Calculated properties

## La₃Au₇Ge₄ in C2/m
r2SCAN meta-GGA results
net magnetic moment μ: 0.0 μB/atom

## L21 Ru₂FeSi(211)
r2SCAN meta-GGA results
surface formation energy: 2.8 J/m²

## Zr₂Co₃Ni₄ in Fmmm
r2SCAN meta-GGA results
remark: the magnetic order is undecided
net magnetic moment μ: 0.5 μB/atom

## GdIn(110) in P4/mmm
r2SCAN meta-GGA results
remark: on (110), with the saddle 0.26 eV below the gas
r2SCAN H₂O(g) dissociative chemisorption barrier: 0.00 eV

## α-arsenic selenide
HSE06 hybrid DFT results
calculated Eg (direct): 2.32 eV
observed: As2Se3 (phase not stated): smallest direct gap = 2.2 eV (single crystal, optical absorption and photoconduction)

## Th₃AsN₃ in R3̄, neutral vacancy on the N sublattice, at the N-rich extreme
r2SCAN meta-GGA results
defect formation energy: 2.6 eV

## NaCu₃Se₂ in C2/m
HSE06 hybrid DFT results
calculated VBM–CBM gap: 0.7 eV

## Ba₂Zn₂B₆O₁₃ in P1̄
r2SCAN+rVV10 results
net magnetic moment μ: 0.0 μB/atom

## TaW in Cmmm
r2SCAN+rVV10 results
bulk modulus B0: 261 GPa

## CrNbI₆ in R3
r2SCAN meta-GGA results
maximum atomic magnetic moment μ_max: 3.26 μB
saturation magnetic polarisation Js: 0.19 T
magnetic energy difference ΔE = E_other − EFM (lowest-energy other order): 3 meV per magnetic atom

## Gd(SH)S in P21/m
HSE06 hybrid DFT results
calculated Eg (direct): 3.03 eV

## Gd2TiO5 in Pnma, (210) surface
r2SCAN meta-GGA results
ionization potential (IP): 6.4 eV